Computed values

5-layer stack of WSe2 in AbA CaC AbA BaB AbA stacking, stacking listed bottom to top, anions in uppercase by DFT-LDA (remark: not checked against measurements) => valence band maximum relative to the vacuum above -5.081 eV, conduction band minimum relative to the vacuum above -4.124 eV
a parallel bilayer of MoS2 in AbA BcB stacking, sites lettered from the bottom, anions in capitals by optB86b-vdW (remark: not checked against measurements) => valence band maximum relative to the vacuum above -5.710 eV, conduction band minimum relative to the vacuum above -4.413 eV